Simulation summary

At the hybrid DFT (HSE06) level, V_Al near the SiO2/Al0.25Ga0.75N interface on the polar faces of Al0.25Ga0.75N (5.9 Å into the Al0.25Ga0.75N from interface 1, the metal face, (0001), of Al0.25Ga0.75N against SiO2, site bonded to 4 N) (remark: one site in one model; a broken-symmetry spin state; this method missed its lab check) shows a Fermi contact coupling of 14N at the atom carrying the most spin, charge state 0 of 30.8 MHz.

According to hybrid DFT (HSE06), an N dangling bond (backed by three Ga) with added F near the interface of Si3N4 on the polar faces of GaN (1.1 Å into the GaN from interface 2, the N face, (000-1), of GaN against Si3N4) (remark: one site in one model; the passivant doesn't stay bonded at the defect; the defect moves or rebonds away from this site; its depth differs with its charge; this method missed its lab check) has a Fermi contact coupling of 14N at the atom carrying the most spin, charge state -1 of 35.0 MHz.